- BaAu2SiS3Se (space group P1): DFT (r2SCAN) m_e* 0.32 m₀
- SnSi5 (space group Imm2): GFN1-xTB (tight binding) lowest zone-centre optic mode frequency (negative when imaginary) 74.17 1/cm
- SnGe2S6 (space group C2/c): DFT (PBEsol) static dielectric constant 10.5
- MgScCuZn (space group F-43m): DFT (PBEsol) mean density of states in a window of roughly ±0.2 eV centred on E_F 0.533 states/eV per atom, mean magnitude of the group velocity on the Fermi surface 5.271 10⁵ m/s, Hill shear modulus 45.38 GPa, E_VRH 114.8 GPa, C11 114.1 GPa, C12 64.89 GPa